Crystal, System, observed, Theory, Absorption edge at α = 10 μm⁻¹ [eV], Optical reflectivity at a wavelength of 589 nm [%], n(589 nm), Extinction coefficient at 589 nm, n(193 nm), Extinction coefficient at 193 nm
scheelite CaWO4, strained +2.25% in shear between [110] and [001], "unstrained CaWO4 (tetragonal, I41/a): refractive index = 1.92 (anisotropic)", PBEsol, 4.426, 15.08, 2.270, 0.000, 2.248, 0.927